Computed values

Sr2CuO2F2 (space group I4/mmm) was studied in r2SCAN, where its electron effective mass mn* (density of states) equals 2.3 m0, its conduction band effective density of states Nc at 300 K equals 9e+19 cm^-3, its separation between the lowest conduction band and the next one of the same spin equals 4.85 eV, its hole effective mass mh* equals 0.49 m0, its hole DOS effective mass equals 2.6 m0 and its NV (300 K) equals 1.1e+20 cm^-3.
ScMgPt4Si2 (space group Amm2) was studied in r2SCAN, where its shortest Pt–Si distance equals 2.43 Å, its shortest Mg–Si distance equals 2.77 Å and its shortest Sc–Si distance equals 2.82 Å.
tin(II) bromide (SnBr2) (space group P63/m) was studied in r2SCAN+rVV10, where its Vzz at the Sn nucleus equals -5.59 ×10²¹ V/m² and its η of the EFG at Sn equals 0.87.
Within r2SCAN, Y2NiRhAl (space group Imm2) is found to have a n(Al 3p) per atom summed over filled states of 2.3 and a DOS-weighted average of E − EF over occupied Al 3p states of -2.68 eV.
MgV4O10 (space group P-1) was studied in r2SCAN+U, where its me* (7° from [10−1]) equals 5.6 m0 and its me* (6° from [101]) equals 16 m0.
Within r2SCAN+rVV10, palladium sulfate (PdSO4) (space group Cc) is found to have a Pugh's ratio B/G of 1.37, a longitudinal sound velocity of 4.11 km s⁻¹, a transverse speed of sound of 2.50 km s⁻¹, a vm of 2.76 km s⁻¹, a characteristic Debye temperature Θ of 345 K and a minimum lattice thermal conductivity κ_min of 0.89 W/m·K.
Within HSE06, CsTlCo2Br8 (space group P-1) is found to have a calculated smallest direct gap of 1.71 eV and a calculated band gap with SOC of 1.69 eV.
Within r2SCAN shifted to the HSE06 gap, YAgSnS3 (space group Pnma) is found to have a calculated absorption onset relative to the band gap of 0.32 eV, an energy at which direct absorption first reaches 10 per micrometre of 2.51 eV, a coefficient of direct absorption for 589 nm light of 0.62 per μm and a η_max of an ideal 0.5 μm thick solar cell (direct transitions only) of 17.9 %.
AuSnBi2 (space group P4/nmm) was studied in r2SCAN+rVV10, where its density of states at the Fermi level with spin-orbit coupling equals 0.50 per eV per atom.
Y2Fe3Al14 (space group P63/mmc) was studied in r2SCAN, where its yttrium 4d density of states at the Fermi energy per eV per yttrium atom equals 0.47, its iron 3d density of states at the Fermi energy per eV per iron atom equals 0.82 and its aluminum 3p density of states at the Fermi energy per eV per aluminum atom equals 0.21.
Within r2SCAN+rVV10, C6H3N3O2S (space group P21/c) is found to have an energy above the convex hull of 465 meV per atom, an atomisation energy per atom of 5.05 eV per atom and a ρ of 1.86 g/cm³.
cesium molybdenyl iodate (CsMoO3(IO3)) (space group Pna21) was studied in HSE06, where its calculated energy band gap equals 3.8 eV. Experimentally, it has a band gap of 3.1 eV (approximate).